* tetragonal VAlSr2O6 (space group P4/mmm, No. 123): PET-OMat-S (machine-learned potential) (remark: without LO-TO splitting) highest optical phonon frequency at Γ 683 cm-1
* rhombohedral ordered AlP0.5Sb0.5 (space group R3m, No. 160), pressurized to 2 GPa: SevenNet-l3i5+D3(BJ) (machine-learned potential) (remark: without LO-TO splitting) highest optical phonon frequency at Γ 416 cm-1
* hexagonal Ag2La (space group P6/mmm, No. 191): GGA-PBEsol (remark: without LO-TO splitting) highest optical phonon frequency at Γ 152 cm-1
* trigonal Ni5Co3Ge2Si2 (space group P3m1, No. 156): PET-OMat-S (machine-learned potential) (remark: without LO-TO splitting) highest optical phonon frequency at Γ 362 cm-1